DFT results

[r2SCAN+U] Ti2VO4 [C2/m]: cell volume per atom = 11.2 Å^3/atom